{"compound": "tetragonal palladium(II) oxide", "space_group": "P42/mmc, no. 131", "system": "spin-unpolarized", "method": "DFT-r2SCAN", "crystal density [g/cm³]": 8.13, "E_coh [eV/atom]": 4.06, "density of states at the Fermi level [per eV per atom]": 0.19, "lab value": "PdO (P42/mmc): cohesive energy 741 kJ/mol, or 3.84 eV per atom (heats of formation); PdO (tetragonal, P42/mmc): density 8.3 g/cm³ (298 K)"}
{"compound": "CaRbAs", "space_group": "P4/nmm, no. 129", "method": "HSEsol", "computed E_g (direct) [eV]": 2.27, "crystal density [g/cm³]": 3.25, "energy above the convex hull of competing phases [meV per atom]": -90}
{"compound": "LiPbF3", "space_group": "R3c", "method": "DFT-r2SCAN", "net spin moment [μB/atom]": 0.0}
{"compound": "V2Mn2AlC3", "space_group": "P63/mmc", "method": "DFT-PBEsol", "atomic volume [Å^3/atom]": 10}
{"compound": "Zn4TeS3", "space_group": "P-43m, no. 215", "method": "r2SCAN+rVV10", "atomic volume [Å^3/atom]": 21}
{"compound": "K2CuPtO4", "space_group": "Cmmm", "system": "element: Cu", "method": "PBEsol+U+V", "average Hubbard interaction ⟨U⟩ by the linear-response (LR) method [eV]": 9.50, "mean linear-response V (metal–ligand) [eV]": 1.07, "d-projected weight at the valence-band maximum (VBM) within PBEsol+U+V [%]": 20}
{"compound": "PtNa2Se2", "space_group": "Cmc21, no. 36", "method": "DFT-HSE06", "computed band-gap energy [eV]": 1.8}
{"compound": "TlIn3S5", "space_group": "C2/m", "method": "r2SCAN+rVV10", "shear modulus μ [GPa]": 19, "E-modulus [GPa]": 49}